reaction of the OH⁻ anion with AlCl2(H2O)–AsH2 (model compound for AlAs) that cleaves the Al–As linkage in water, 3 more waters included explicitly, 1 mol dm⁻³ etchant, proceeds by hydrolysis by PBE0-D3(BJ)/SMD//B3LYP-D4 (remark: this method missed its lab check; includes the metal's uptake of water; the metal may hold too few waters) → Gibbs energy of the reactant complex relative to the separated reactants (25 °C) -77.2 kJ/mol, Gibbs energy of the first transition state relative to the separated reactants (Al-As breaks, 25 °C) -34.1 kJ/mol, Gibbs energy of the intermediate relative to the separated reactants (with the bond broken and no new group other than water on the metal, 25 °C) -64.1 kJ/mol, Gibbs energy of the product complex relative to the separated reactants (25 °C) -136.5 kJ/mol
GaN (gallium(III) nitride), B_Ga-v_N complex, charge +1, C3v symmetry, local vibrational mode: the 3rd highest of 5, mostly of atoms other than the defect's B, 2-fold degenerate, in a phonon gap by r²SCAN → share of the mode's kinetic energy (on an N 1.53 Å from the defect's B, the highest in share of 3 such) 0.28, share of the mode's kinetic energy (on an N 1.53 Å from the defect's B, the 2nd highest in share of 3 such) 0.28, share of the mode's kinetic energy (on an N 1.53 Å from the defect's B, the 3rd highest in share of 3 such) 0.27
(101)-oriented α-cristobalite SiO2 with a single-silanol surface concentration of 4.9 × 10¹⁴ cm⁻², surface O atom (bonded to H and Si, and to Sc of the adsorbate; level with the adsorbate-free surface's top heavy atom) beside the adsorbed product of the step O-Sc(C5H5)2* + O3 → O-Sc(C5H5)(C5H5O3)* (earlier: ScCp3 binds at O-H and loses Cp as CpH), coverage 0.61 × 10¹⁴ cm⁻² by r2SCAN+rVV10 (remark: the product may have lower forms) → bond length O-H 0.97 Å, bond length O-Si 1.68 Å, bond length O-Sc (to the adsorbate) 2.23 Å
non-crystalline In–Ga–Zn oxide with [In]:[Ga]:[Zn] = 2:1:3, In atom (neighbours O at 2.11, 2.20, 2.20, 2.26, 2.31 and 2.34 Å; nearest metal Zn at 3.20 Å; 4.17 Å from the defect) at an O vacancy with one H 2.9 Å away (charge 0; as H on metal; the missing O was bonded to 3 In; the metals nearest to the vacant site are In at 2.1 Å, In at 2.5 Å, In at 2.6 Å, Ga at 2.7 Å and Ga at 3.1 Å) by HSE06 on r2SCAN geometries (remark: a learned potential made the glass; the structure isn't a minimum in HSE06; it may ionize in a larger cell; this form is never the stable one in HSE06) → net s spin on the atom (in its PAW sphere) 0.005 electrons, net p spin on the atom (in its PAW sphere) 0.002 electrons, net d spin on the atom (in its PAW sphere) 0.000 electrons
CuCl(110), ligand transfer Cl* + Si(CH3)3(NMe2) → NMe2* + SiCl(CH3)3, which hands NMe2 to a top Cu atom (originally bonded to 3 Cl), 1.60 nm² cell by r2SCAN+rVV10 (remark: the whole slab distorted, so it may not be the real surface) → N-Cu distance at the transition state (a bond that the reaction forms) 1.89 Å, Si-Cl distance at the transition state (a bond that the reaction forms) 2.26 Å, Si-N distance at the transition state (a bond that the reaction breaks) 2.76 Å, Cl-Cu distance at the transition state (a bond that the reaction breaks, shortest of 3) 2.22 Å, Cl-Cu distance at the transition state (a bond that the reaction breaks, longest of 3) 2.69 Å, lower bound on the transition state's imaginary frequency 94 cm-1
the first transition state in the aqueous cleavage of the Al-N bond of Al(NH2)2(NH3)-NHAl(NH2)2(NH3) (a cluster model of AlN) by HF2⁻, 3 further explicit waters, etchant at 1 mol/L, a path on which the metal first binds the new group; at this point: Al-F forms by B3LYP-D4/C-PCM → Al-N distance (bond to the leaving group) 1.976 Å, magnitude of the imaginary frequency 116 cm-1, Al-F distance (forming bond) 2.640 Å, angle between the forming bond and the bond to the leaving group 91 degrees
zincblende Si0.5Ge0.5, Ni_Si, an ordered alloy, charge +1, spin 1/2, about C3v symmetry, nucleus: Ni with 4 Ge at 2.31 to 2.35 Å, part of the defect and with the most spin by DD-PBE0 on HSE06 geometries (remark: transition-metal guests' couplings missed their lab check; sensitive to the k-mesh; rough, as it's sensitive to the k-mesh; the orbital term is left out, and may be large) → axial ⁶¹Ni hyperfine coupling b (A∥ = a + 2b) -26.9 MHz
bare amorphous Al2O3, F atom (in CF; bonded to C) of reacted CF2 (split into CF (on Al and O) and F (on Al)), coverage 0.90 per nm² by HSE06 ΔSCF on r2SCAN+rVV10 geometries (remark: its lab check passed, but had no case like this; one small patch, and a learned potential made the glass; other products may be lower) → core-level F 1s binding energy (from the vacuum level of the adsorbate-free surface, calibrated to one measured line) 693.32 eV
a Si dangling bond (backed by three Si) near the interface of HfSiO4 on Si(001), 0.6 Å into the Si from interface 1, the upper (001) face of Si against HfSiO4, total charge 0, reaction: Si-H + H′2 → Si-H′ + HH′ by r²SCAN (remark: one path at one site in one model; the same calculation in HSE06 missed its lab check) → energy of the initial state relative to the neutral passivated site alone and H2 in the gas 0.13 eV, energy of the transition state relative to the neutral passivated site alone and H2 in the gas 1.73 eV, energy of the final state relative to the neutral passivated site alone and H2 in the gas 0.13 eV
P vacancy near the HfO2/In-terminated InP(001) interface, 2.0 Å into the InP from interface 2, the lower cation-terminated (001) face of InP against HfO2, at a site bonded to 4 In by HISS (remark: one site in one model; shallow levels aren't counted; includes a wider rearrangement of the stack) → stable charge with the Fermi level at the VBM of InP 3 e, stable charge with the Fermi level at the CBM of InP -1 e
amorphous In-Zn oxide (In:Zn = 1:2), O atom (bonded to 2 In and 2 Zn; 2.97 Å from the defect) at an O vacancy (charge +2; the missing O was bonded to 2 In and 2 Zn; nearest metals Zn at 2.1 Å, Zn at 2.3 Å, In at 2.4 Å, In at 2.4 Å and Zn at 2.8 Å) by r²SCAN (remark: such values missed their lab check; a learned potential made the glass; includes a lasting rearrangement of the glass) → quadrupole coupling C_Q of ¹⁷O -2.27 MHz, field-gradient asymmetry η 0.65
Si (elemental silicon), Au_Si-B_Si complex, net magnetization 1 μB (q = +1), 2 μB (q = 0) by DD-r2SCAN (remark: the spin is unsure; such values missed their lab check) → relaxation energy (charge +1, from the geometry of charge 0) 0.08 eV, Huang Rhys factor (charge +1, from the geometry of charge 0) 3.8, effective phonon energy (charge +1, along the +1/0 configuration coordinate) 20 meV, relaxation energy (charge 0, from the geometry of charge +1) 0.08 eV, Huang Rhys factor (charge 0, from the geometry of charge +1) 3.9, effective phonon energy (charge 0, along the +1/0 configuration coordinate) 21 meV
cubic diamond (carbon), Rh_C, net magnetization 1 μB (q = 0), 0 μB (q = -1) by HISS (remark: the spin is unsure; such values missed their lab check) → relaxation energy (charge 0, from the geometry of charge -1) 0.38 eV, Huang Rhys factor (charge 0, from the geometry of charge -1) 14, effective phonon energy (charge 0, along the 0/-1 configuration coordinate) 28 meV, relaxation energy (charge -1, from the geometry of charge 0) 0.29 eV, Huang Rhys factor (charge -1, from the geometry of charge 0) 8.1, effective phonon energy (charge -1, along the 0/-1 configuration coordinate) 35 meV
amorphous In-Ga oxide (In:Ga = 1:1), Ga atom (bonded to 5 O; 3.31 Å from the defect) at interstitial H (charge -1; as H on metal; nearest metals Ga at 1.6 Å, In at 2.0 Å, Ga at 2.7 Å, In at 2.7 Å and Ga at 3.3 Å) by r²SCAN (remark: not checked against measurements; a learned potential made the glass; usually not the lowest form at this charge; without the cell's charged background, about 0.2 eV higher per unit of positive charge; with the core hole its sign may differ) → initial-state Ga 1s binding-energy shift (relative to its element's mean in the defect-free film) -0.23 eV, initial-state Ga 1s binding-energy shift (relative to the same atom without the defect) 0.00 eV
beta-gallia in C2/m, monoclinic, Be_Ga, Ga site surrounded by 4 O atoms averaging 1.84 Å away, m_tot(q = 0) = 1 μB, m_tot(q = -1) = 0 μB by r2SCAN + one-dimensional multiphonon theory with HSE06 coupling (remark: the host also self-traps holes; from an extrapolated curve; near or past the s-wave limit, so it only shows fast capture; such values missed their lab check badly, and real capture can be far faster) → direct multiphonon capture cross-section at 300 K (hole capture at charge -1) 4.6e-13 cm²
non-crystalline In–Ga–Zn oxide with [In]:[Ga]:[Zn] = 2:1:2, Zn atom (bonded to 4 O at 1.89 to 2.09 Å), melt-quench model no. 6, without defects by r²SCAN (remark: such values missed their lab check; a learned potential made the glass) → quadrupole coupling C_Q of ⁶⁷Zn 21.0 MHz, field-gradient asymmetry η 0.81
reaction Mo(C6H6)(CO)3* + O* → Mo(cyclo[CCHCHCHCHCH])(CO)3* + OH* on Mo(110) precovered with 9.1 O per nm², lateral cell area: 1.75 nm² by rev-vdW-DF2 (remark: this method missed its lab check on clean surfaces' barriers; the barrier may be far too high, as the path may not begin at the reactant's lowest pose; the clean surface's cell may differ in width; it binds differently on the clean surface) → energy of the transition state less that on the clean surface, both relative to the gas 1.78 eV
gas-phase reaction IrBr3 → IrBr2 + Br by a collision-limit estimate on CCSD(T)//PBE0-D3(BJ) (remark: not checked against measurements; a ground state's spin is unsure; spin-orbit coupling is treated only roughly; the program warned about an electronic state) → log10 of an upper bound on the high-pressure rate constant in s⁻¹ (200 °C) -6.5, log10 of an upper bound on the high-pressure rate constant in s⁻¹ (300 °C) -2.7, log10 of an upper bound on the high-pressure rate constant in s⁻¹ (400 °C) -0.1
pristine Al(111), ordered monolayer of the alkyne C10H18 (R-C≡CH → RCC* + ½ H2, R = octyl) by r2SCAN+rVV10 on rev-vdW-DF2 geometries (remark: not checked against measurements; a thicker slab binds a little more weakly; a small difference, which magnifies errors) → reaction energy per added molecule (on going from 3.63 to 4.15 per nm², negative if favourable) -1.1 eV, reaction energy per added molecule (on going from 4.15 to 4.84 per nm², negative if favourable) -0.8 eV
Al vacancy near the interface of SiO2 on the polar faces of Al0.25Ga0.75N, 1.4 Å inside Al0.25Ga0.75N from its N-polar (000-1) interface with SiO2 (interface 2), bonded to 4 N by HSE06 (remark: one site in one model; the defect moves or rebonds away from this site) → net spin moment (charge state 0) 1 μB, shortest distance across the vacancy, N-N (charge state 0) 1.38 Å, largest Hirshfeld spin of one atom, on N (charge state 0) 0.58 μB
(Sc, Mo)-codoped t-ZrO2 (P42/nmc) with dopants on 12.5% and 6.25% of cation sites, respectively, stress-free, Zr26Sc4Mo2O64 SQS supercell, one configuration by PBEsol (remark: the same calculation in r2SCAN+rVV10 missed its lab check) → energy relative to the polar Pca21 phase -4.3 meV per formula unit
orthorhombic Sb2Se3 in Pnma, Ta on Sb's site, on the 4c site with 5 Se neighbours at a mean 2.84 Å by DD-RSH-CAM (remark: unreliable, as a larger cell changes the relaxation energy greatly) → relaxation energy (hole capture at charge +1) 0.09 eV, mean phonon energy (hole capture at charge +1) 19 meV
the reaction Hf(N(CH3)2)2Cp(NH)* → Hf(HN(CH3)2)(N(CH3)2)CpN* on Hf/N-terminated HfN(100) by r2SCAN+rVV10//rev-vdW-DF2 (remark: this method puts whole depositions too far uphill) → reaction energy (each species adsorbed separately) 0.76 eV
aqueous cleavage of the Si-O bond of Si(OH)3-OC(O)CH3 (a cluster model of deposited SiO2) by F⁻, associative pathway, 3 additional explicit waters, etchant concentration 1 mol/L by r2SCAN-D4/SMD//B3LYP-D4 (remark: this method missed its lab check; the change with temperature is unreliable) → log10 of the Eyring rate per bond in s⁻¹ (80 °C, 1 mol/L of etchant) 7.9
gaseous Rh(MeCp)(C2H4), name: (ethylene)(methylcyclopentadienyl)rhodium by binary-encounter-Bethe (BEB) theory on G0W0 levels//ωB97X-D3(BJ) (remark: not checked against measurements) → peak total electron-impact ionization cross section 29.1 Å², electron energy at the peak of the ionization cross section 70 eV
cubic TiC (titanium monocarbide) in Fm-3m, cubic, interstitial Cd diffusion by RPBE on r2SCAN geometries (remark: not checked against measurements) → migration barrier (in all three dimensions) 4.37 eV, solution energy at the highest saddle (against bulk Cd) 12.48 eV, energy of the true interstitial above the lowest form, where it takes a host atom's site 3.59 eV, migration barrier as a true interstitial, never resting on a host atom's site 0.98 eV
Mn_Ti at the coincidence-site interface between C54 TiSi2(001) and WC-structure TaN(0001) terminated by Ta, a single solute atom per 1.38 nm², 7:19 in-plane cell ratio, misoriented by 4.2°, TaN strained -1.2%/-1.8%, shortest axis taken as a and longest as c by PBEsol (remark: the same calculation in r2SCAN missed its lab check; an idealized interface, with no sites tried inside the TaN; the conductor would break within itself first) → Rice-Wang change in the work of separation per solute atom (negative if embrittling) (solute on the TaN fracture surface) 1.85 eV
tetragonal Ti2N (dititanium nitride) in P4_2/mnm, tetragonal, Na_i by RPBE on r2SCAN geometries (remark: not checked against measurements) → solution energy (against bulk Na) 6.17 eV
freestanding (001)-oriented ZrO2 thin film 6 cation layers thick, cut from the ferroelectric orthorhombic Pca2_1 phase, polar axis c, 1×2 cell, 2 OH⁻ on the positive face and 2 H⁺ on the negative face, doped with 1 La for Zr plus 1 interstitial H per 53 Å² cell, dopants in the outermost cation layer at the negative face by one-shot HSE06 on r2SCAN+rVV10 orbitals and geometries (remark: not checked against measurements) → solution energy (taking up hexagonal La2O3 and H2O and giving off monoclinic ZrO2) -1.978 eV per La
β-Si3N4(0001) carrying 6.0 Si–H/nm² and 6.0 NH/nm², one impact of a neutral 25 eV Ar atom, incident at 0° to the surface normal, trajectory 0.10 Å from H (height 0.6 Å above the top) and 0.53 Å from N (depth 0.2 Å below the top), 0 K slab by RPBE molecular dynamics (remark: not checked against measurements; one trajectory, not a mean) → number of the slab's bonds left broken 0.00
Hf–N bond cleavage in HfF3-NHHf(OH)3 (a cluster model of an oxidized hafnium nitride surface) by HF2⁻ in aqueous solution, 3 added explicit waters, c(etchant) = 1 mol/L, via initial addition of the new group to the metal by r2SCAN-D4/SMD//B3LYP-D4 (remark: this method missed its lab check; the metal has fewer neighbors than in many solids, so may react far more easily than its film; the metal may hold too few waters; ωB97M-V's barriers on metals are below measured ones; forms with a further bridge, which can be much lower, were left out) → Gibbs energy barrier at 25 °C (largest rise from the reactants or any minimum reached first) 63.7 kJ/mol, log10 of the Eyring rate per bond in s⁻¹ (25 °C, 1 mol/L of etchant) 1.6
MgO (magnesia), Al_Mg-N_O complex, lowest-energy structure taken separately for each charge by HSE06 (remark: the supercell may bias an open shell's anisotropy; not checked against measurements) → slope of the formation energy with tensile biaxial strain in the (001) plane (charge +1, Fermi level at the valence band top, minimum over orientations) 4 meV/%, slope of the formation energy with tensile biaxial strain in the (001) plane (charge +1, Fermi level at the valence band top, maximum over orientations) 13 meV/%, slope of the formation energy with tensile strain under uniaxial stress along [110] (charge +1, Fermi level at the valence band top, minimum over orientations) -30 meV/%, slope of the formation energy with tensile strain under uniaxial stress along [110] (charge +1, Fermi level at the valence band top, maximum over orientations) 34 meV/%